crystal	space group	functional	result	experiment
orthorhombic Sc(SeO<sub>3</sub>)Br	Pnma	r2SCAN meta-GGA	atomic volume 17 Å³ per atom	-
orthorhombic Ga<sub>2</sub>Al<sub>4</sub>O<sub>8</sub>(O<sub>2</sub>)	Pnnm	r2SCAN meta-GGA	Ga 4s orbital occupancy per atom 0.5; centre of gravity of the occupied Ga 4s states with respect to the top of the valence band -5.84 eV; Ga 4p orbital occupancy per atom 0.8; centre of gravity of the occupied Ga 4p states with respect to the top of the valence band -3.54 eV; Al 3p orbital occupancy per atom 0.6; centre of gravity of the occupied Al 3p states with respect to the top of the valence band -3.43 eV	-
orthorhombic SrCo<sub>2</sub>O<sub>4</sub>	Pmmn	r2SCAN+U shifted to the HSE06 gap	index of refraction along a at a wavelength of 589 nm 2.28; refractive index at 589 nm for light polarized along b 2.14; refractive index along the c axis at 589 nm 2.29	-
alpha-MnTe	P63/mmc	r2SCAN meta-GGA	enthalpy of formation -0.6 eV per atom	formation enthalpy -111.3 kJ/mol, or -0.5768 eV/atom (NiAs type)
VRh6Pt	P4/mmm	r2SCAN meta-GGA	interband ε<sub>2</sub> at 3 eV 17; interband ε<sub>2</sub> at 5 eV 4.6	-
SrCu2Zn	R3m	r2SCAN meta-GGA	Cu 3d orbital occupancy per atom 9.8; occupied Cu 3d band center relative to the Fermi level -3.10 eV; Zn 3d orbital occupancy per atom 10; occupied Zn 3d band center relative to the Fermi level -7.56 eV	-
hexagonal Ni<sub>2</sub>TaSn	P6<sub>3</sub>/mmc	r2SCAN meta-GGA	enthalpy of formation -0.2 eV per atom	-
monoclinic Sr<sub>2</sub>Si<sub>2</sub>Se<sub>5</sub>	P2<sub>1</sub>/c	r2SCAN+rVV10 shifted to the HSE06 gap	long-wavelength refractive index 2.48; ε<sub>inf</sub> 6.13; RI at 589 nm 2.64; long-wavelength Δn 0.085; Δn(589 nm) 0.088; Abbe number V<sub>d</sub> 12	-
orthorhombic Sr<sub>2</sub>ZrVO<sub>6</sub>	Pnma	r2SCAN+U	⟨V<sub>Bader</sub>⟩(Sr) 16.3 Å3; ⟨V<sub>Bader</sub>⟩(Zr) 9.6 Å3; ⟨V<sub>Bader</sub>⟩(V) 6.7 Å3; ⟨V<sub>Bader</sub>⟩(O) 13.2 Å3	-
monoclinic Zr<sub>3</sub>Fe<sub>2</sub>Pd<sub>2</sub>As<sub>4</sub>	Pm	r2SCAN meta-GGA	bulk modulus K 122 GPa	-
monoclinic RbCaCoCl<sub>5</sub>	C2/c	r2SCAN+U+rVV10 shifted to the HSE06 gap	long-wavelength refractive index 1.64; ε<sub>inf</sub> 2.68; RI at 589 nm 1.66; long-wavelength Δn 0.020; Δn(589 nm) 0.022; Abbe number V<sub>d</sub> 43	-
tetragonal Pd<sub>5</sub>AuZn<sub>4</sub>	P4/mmm	r2SCAN meta-GGA	bare plasma frequency ω<sub>pl</sub> 6.73 eV; RMS Fermi velocity 10.5 ×10⁵ m/s; ρ·λ 12.0 ×10⁻¹⁶ Ω m²; minimum plasma frequency 6.35 eV; maximum Drude plasma frequency 7.45 eV; resistivity × MFP along the best axis 10.2 ×10⁻¹⁶ Ω m²	-
HfRu6Ga5	Cmmm	r2SCAN meta-GGA	bare plasma frequency ω<sub>pl</sub> 4.47 eV; RMS Fermi velocity 3.65 ×10⁵ m/s; ρ·λ 10.5 ×10⁻¹⁶ Ω m²; minimum plasma frequency 3.98 eV; maximum Drude plasma frequency 4.73 eV; resistivity × MFP along the best axis 9.57 ×10⁻¹⁶ Ω m²	-
monoclinic Mg<sub>4</sub>SiS<sub>6</sub>	Cc	r2SCAN meta-GGA	C<sub>11</sub> 70.5 GPa; C<sub>12</sub> 31.7 GPa; C<sub>13</sub> 23.5 GPa; C<sub>22</sub> 57.9 GPa; C<sub>23</sub> 28.3 GPa; C<sub>33</sub> 74.1 GPa	-
cubic Sr<sub>2</sub>AlRhO<sub>6</sub>	Fm-3m	r2SCAN meta-GGA	interband ε<sub>2</sub> at 3 eV 0.75; interband ε<sub>2</sub> at 5 eV 3.1	-
orthorhombic SrMnO(BO<sub>3</sub>)	Pnma	r2SCAN+U	shear modulus 51.6 GPa; E 134 GPa; Poisson coefficient 0.30; mass density 4.36 g/cm^3; B 112 GPa; Ranganathan–Ostoja-Starzewski anisotropy index 1.4	-
tetragonal ZrNi<sub>2</sub>Si<sub>2</sub>	P4/nmm	r2SCAN meta-GGA	bare plasma frequency ω<sub>pl</sub> 4.08 eV; RMS Fermi velocity 4.95 ×10⁵ m/s; ρ·λ 15.2 ×10⁻¹⁶ Ω m²; minimum plasma frequency 3.02 eV; maximum Drude plasma frequency 4.52 eV; resistivity × MFP along the best axis 12.3 ×10⁻¹⁶ Ω m²	-
wakefieldite (yttrium vanadate)	-	r2SCAN shifted to the HSE06 gap	refractive index perpendicular to the c axis at 589 nm 2.01; refractive index along the c axis at 589 nm 2.20	refractive index 1.9447 (single crystal, at 1550 nm, in the basal plane), refractive index 2.2154 (zircon type, single crystal, at 630 nm, along c)
NiRu3Ir12	P4/mmm	r2SCAN meta-GGA	Fermi-level DOS including spin-orbit effects 0.83 per eV per atom; spin-orbit-corrected cohesive energy E<sub>coh</sub> 6.25 eV per atom	-
orthorhombic RbLiNd<sub>2</sub>S<sub>4</sub>	Cmcm	r2SCAN+rVV10	effective hole mass along the crystallographic c axis 0.76 m_0; m<sub>h</sub>* along a 2.6 m_0; effective mass of holes in the b direction 5.4 m_0	-
orthorhombic LaY<sub>4</sub>S<sub>6</sub>	Cmcm	r2SCAN meta-GGA	C<sub>abs</sub>/V of a small sphere in water (400–700 nm) 19 μm²/μm³; C<sub>abs</sub>/V of a small sphere in water (700–1350 nm) 21 μm²/μm³	-
orthorhombic C<sub>3</sub>H<sub>10</sub>N<sub>2</sub>O<sub>2</sub>	Pna2<sub>1</sub>	r2SCAN+rVV10	E<sub>hull</sub> 73 meV atom⁻¹; cohesive energy (E<sub>coh</sub>) 4.12 eV per atom; mass density 1.23 g/cm^3	-
orthorhombic Ba<sub>2</sub>BiAs<sub>2</sub>	Immm	r2SCAN+rVV10	As 4s orbital occupancy per atom 1.8; occupied As 4s band center relative to the Fermi level -10.31 eV; As 4p orbital occupancy per atom 4.1; occupied As 4p band center relative to the Fermi level -2.42 eV	-
orthorhombic C<sub>4</sub>H<sub>3</sub>N<sub>3</sub>O<sub>4</sub>Zn	Pca2<sub>1</sub>	r2SCAN+rVV10	dE_g/dP -69.5 meV/GPa; theoretical dE_g/d ln V 1.28 eV; theoretical direct-gap volume deformation potential a<sub>V</sub> 1.28 eV; B 18.4 GPa	-